| formula | symmetry | case | experimental value | functional | remark | result |
|---|---|---|---|---|---|---|
| tetragonal ordered Sn0.25Ge0.75S0.25Se0.75 | I4mm | - | - | TM | - | calculated smallest direct gap 0.481 eV |
| orthorhombic AlIn5As4Sb2 | Pmm2 | strained +5.4% in shear between [010] and [100] | - | r²SCAN | doubtful: the gap is so narrow that the bands may be crossed or inverted | calculated smallest direct gap 0.057 eV |
| triclinic C36H32O4 | P-1 | at 2 gigapascals | - | PBEsol0 | - | calculated smallest direct gap 4.845 eV |
| tetragonal Mg2TeSO8 | P-4m2 | - | - | PBEsol | - | calculated smallest direct gap 2.995 eV |
| cubic Cs3SO4H | P-43m | +1% [111] uniaxial strain | - | HSE06 | - | calculated smallest direct gap 4.096 eV; hole mass (harmonic mean over directions) 0.571 m_e; energy relative to the unstrained cell 0.116 meV/atom; uniaxial stress, positive in tension 0.251 GPa |
| triclinic C54H58Sn2 | P-1 | - | - | PBE0 | - | calculated smallest direct gap 1.617 eV |
| rhombohedral PtSn3S7Te | R3m | +1% [0001] uniaxial strain | - | HLE17 | - | calculated smallest direct gap 0.852 eV |
| tetragonal AlKTe2 | P4_2/m | (001) plane strained biaxially by -3% | - | evGW0@PBEsol | - | calculated smallest direct gap 3.865 eV |
| orthorhombic Si2CN4 | Aea2 | -1% [010] uniaxial strain | - | HSE06 | - | calculated smallest direct gap 5.881 eV; hole mass (harmonic mean over directions) 1.767 m_e; energy relative to the unstrained cell 1.518 meV/atom; uniaxial stress, positive in tension -3.586 GPa |
| tetragonal ZrGeO4 (zirconium germanate) | I4_1/amd | - | - | DD-r2SCANH | - | calculated smallest direct gap 7.108 eV |
| Rb2PdH6 | Fm-3m | +1% biaxial strain in the (001) plane | - | GW (G₀W₀@r2SCAN) | - | calculated smallest direct gap 6.182 eV |
| h-tungsten trioxide | P6/mmm | (11-20) plane strained biaxially by +1% | unstrained WO3 (P21/c): smallest direct gap = 3.5 eV (direct optical gap, photoelectrochemical) | HSE06 | - | calculated smallest direct gap 2.448 eV; energy relative to the unstrained cell 4.651 meV/atom; mean in-plane stress, positive in tension 5.253 GPa |
| orthorhombic CClN | Pmmn | at 1.5 gigapascals | - | HSE06+D3 | - | calculated smallest direct gap 7.442 eV |
| orthorhombic silicon disulfide | - | (010) plane strained biaxially by -4.5% | - | HSE06+D3 | - | calculated smallest direct gap 4.480 eV; median energy of the optical transitions 8.866 eV; energy relative to the unstrained cell 23.59 meV/atom; mean in-plane stress, positive in tension -3.266 GPa |
| tetragonal Ag2MgSiTe4 | I-42m | -1.5% strain along [110], no Poisson relaxation | - | HSE06 | - | calculated smallest direct gap 1.425 eV; hole mass (harmonic mean over directions) 0.318 m_e; energy relative to the unstrained cell 1.196 meV/atom; uniaxial stress, positive in tension -1.030 GPa |
| C7H5NO5 | P-1 | +0.8% biaxial strain in the (100) plane | - | HSE06+D3 | - | calculated smallest direct gap 3.655 eV; hole mass (harmonic mean over directions) 2.999 m_e; energy relative to the unstrained cell 0.022 meV/atom; mean in-plane stress, positive in tension 0.146 GPa |